Q: What does transition-state theory on ωB97M-V//r2SCAN+rVV10 give for MoF6 adsorbed on methylated amorphous SiO2 (a model of SiOCH), with 2.8 Si-CH3 and 1.4 OH per nm² (1.45 nm² cell, gas at 10 Pa) (remark: not checked against measurements; one patch of a glass that a learned potential made; the slab may have a lower form)?
A: The log10 of the equilibrium fractional coverage by the intact molecule, ignoring reactions (250 °C) is -7.6.

Task: estimate the PBE0-D3(BJ)/SMD//B3LYP-D4 result for the aqueous cleavage of the Si-F bond of Si(OSiH3)3-F (a cluster model of fluorinated SiO2) by NH3 (3 further explicit waters, etchant at 1 mol/L, associative path) (remark: this method missed its lab check; the change with temperature is unreliable).
Answer: log10 of the Eyring rate per bond in s⁻¹ (80 °C, 1 mol/L of etchant) -2.5

Q: What does r2SCAN meta-GGA give for interstitial N complexed with Si on the Ga site (N_{i}–Si_{Ga}) in wurtzite GaN [P6_3mc] (charge 0, Cs symmetry, local vibrational mode: the 2nd highest of 11)?
A: The isotope shift of the harmonic wavenumber (¹⁵N in place of ¹⁴N at the defect's N) is -19.3 cm-1, the isotope shift of the harmonic wavenumber (³⁰Si in place of ²⁸Si at the defect's Si) is -3.7 cm-1 and the isotope shift of the harmonic wavenumber (¹⁵N in place of ¹⁴N at an N 1.45 Å from the defect's N) is -7.5 cm-1.

Task: estimate the DFT (PBEsol) result for the (10-10)-oriented 180° domain wall in ZnO with the wurtzite structure (IDB* (zigzag) inversion domain wall, biaxial strain -3% normal to the polar axis) (remark: not checked against measurements).
Answer: wall energy 194.4 mJ/m², barrier for the whole wall to move one step 343.4 mJ/m² and change in polarization across the wall 197.4 μC/cm²